Calculated properties

Task: estimate the DD-PBE0 on HSE06 geometries result for the C_{i}–C_{i} center in 4H-SiC (4H polytype, charge +1, spin 1/2, about Cs symmetry, nucleus: Si with 4 C at 1.81 to 1.86 Å, 2.68 Å from the atom with the most spin) (remark: the isotropic part lacks core polarization).
Answer: Si-29 contact hyperfine constant -37.6 MHz and anisotropic ²⁹Si hyperfine constant b (A∥ = a + 2b) -18.6 MHz

Task: estimate the DD-PBE0 on HSE06 geometries result for Re on Si's site in diamond cubic Si (Fd-3m) (charge +1, spin 1, about Td symmetry, nucleus: Si with 4 Si at 2.35 to 2.36 Å, 4.54 Å from the atom with the most spin, mean of 12 alike) (remark: the isotropic part lacks core polarization).
Answer: Si-29 contact hyperfine constant 0.91 MHz and anisotropic ²⁹Si hyperfine constant b (A∥ = a + 2b) -0.25 MHz

Task: estimate the HSE06 result for the point defect B_{Si} in β-Si3N4 (charge 0, spin 1/2, about Cs symmetry, nucleus: Si with 4 N at 1.73 to 1.74 Å, 3.41 Å from the atom with the most spin, mean of 4 alike) (remark: the isotropic part lacks core polarization).
Answer: Si-29 contact hyperfine constant 3.77 MHz and anisotropic ²⁹Si hyperfine constant b (A∥ = a + 2b) -0.48 MHz

Task: estimate the DD-PBE0 on HSE06 geometries result for the point defect V_{N} in sinoite (Si2N2O) (charge -2, spin 1/2, about C1 symmetry, nucleus: Si with 1 O at 1.69 Å, 2 N at 1.77 to 1.80 Å and 1 Si at 2.37 Å, 2.37 Å from the atom with the most spin) (remark: the isotropic part lacks core polarization).
Answer: Si-29 contact hyperfine constant -71.5 MHz and anisotropic ²⁹Si hyperfine constant b (A∥ = a + 2b) -13.6 MHz

Q: What does PBEsol on HSE06 geometries give for C on Si's site next to Mg on Si's site in α-quartz SiO2 (P3221) (charge -1, spin 1/2, about C1 symmetry, nucleus: Si with 4 O at 1.56 to 1.65 Å, 4.66 Å from the atom with the most spin) (remark: the isotropic part lacks core polarization)?
A: The Si-29 contact hyperfine constant is -0.34 MHz and the anisotropic ²⁹Si hyperfine constant b (A∥ = a + 2b) is -0.59 MHz.

Q: What does PBEsol on HSE06 geometries give for the Si_{Hf}–N_{i} center in m-HfO2 (charge 0, spin 1/2, about C1 symmetry, nucleus: Si with 4 O at 1.68 to 1.85 Å and 1 N at 1.87 Å, part of the defect, 1.87 Å from the atom with the most spin) (remark: this charge is never the stable one; the isotropic part lacks core polarization)?
A: The Si-29 contact hyperfine constant is 29.1 MHz and the anisotropic ²⁹Si hyperfine constant b (A∥ = a + 2b) is 0.56 MHz.